Tl3ClBr2 (P-3m1) / HSEsol+SOC (remark: doubtful) / orientationally averaged effective hole mass (harmonic average) 0.350 mₑ
C14H14Cl2N2O4Pt (C2/c), under an applied pressure of 4.5 GPa / HSE06+D3 (remark: doubtful) / orientationally averaged effective hole mass (harmonic average) 2.837 mₑ
ordered KTa0.5Nb0.5O3 (Imm2) / r2SCAN (remark: doubtful) / orientationally averaged effective hole mass (harmonic average) 1.488 mₑ
GeBiSbTe4, 2D form / optB88-vdW / orientationally averaged effective hole mass (harmonic average) 0.487 mₑ
ordered Mg0.5Cd0.25Hg0.25Te (I-4), (001)-plane biaxial strain: -1.5% / r2SCAN / orientationally averaged effective hole mass (harmonic average) 0.315 mₑ / elastic strain energy 1.999 meV/atom / mean biaxial stress (tension positive) -0.607 GPa
magnesium sesquicarbide (Pnnm), (001)-plane biaxial strain: +2% / rSCAN (remark: doubtful) / orientationally averaged effective hole mass (harmonic average) 1.216 mₑ
ScYSe3 (P2_1/m) / PBEsol / orientationally averaged effective hole mass (harmonic average) 0.423 mₑ / G_VRH 22.40 GPa / modulus of elasticity (Hill average) 55.52 GPa / Poisson's ratio from the Hill-averaged bulk and shear moduli 0.239 / longitudinal sound velocity v_l (polycrystalline) 3.692 km/s
α-cristobalite-like carbon dioxide / vdW-DF-cx / orientationally averaged effective hole mass (harmonic average) 1.422 mₑ